Calculated properties

crystal  symmetry  measured  theory  remark  formation energy from the elements [eV per atom]
trigonal TaRe3S4Se4  #156  -  r2SCAN+D3(BJ)  doubtful  -0.48
trigonal In2CF2  #164  -  r2SCAN  -  -1.00
cubic Au4In7Sn  #215  -  r2SCAN  -  -0.28
cubic silver(I) arsenate  #218  formation enthalpy = -634.3 kJ/mol (298 K)  TPSS  -  -0.57
tetragonal BaCaLa2Cu  #123  -  r2SCAN  -  0.08
Y2InSe  R-3m  -  PET-MAD-S 1.6 (machine-learned potential)  -  -1.30
rhombohedral Ca2AuN  #166  -  r2SCAN  -  -0.92
VCo2Zn  P4/mmm  -  r2SCAN-L  -  -0.11
cubic ScTaAl4  #216  -  RPA@r2SCAN  -  -0.36
CsMg4P2As  P4/mmm  -  PBEsol+D3(BJ)  -  -0.65
TiNbC2  P-6m2  -  PBEsol  -  -0.56
LiScCl4  P2/m  -  PET-OMAD-S+D3(BJ) (machine-learned potential)  -  -2.15
As3AlN3P  P3m1  -  PBEsol  -  0.21
monoclinic Ga6P3Sb2As  #8  -  LDA  -  -0.27
monoclinic ordered Nb2In0.5Ga0.5  #12  -  MACE-MPA-0 (machine-learned potential)  -  -0.09
cubic RhBiS  #198  -  PBEsol  -  -0.48